Q: What does DFT (PBEsol) give for Ti2W2Co2CuAg in Pm (1 + 1 superlattice)?
A: The mean interatomic distance between copper and its 9 nearest neighbouring atoms is 2.624 Å and the mean interatomic distance between silver and its 9 nearest neighbouring atoms is 2.675 Å.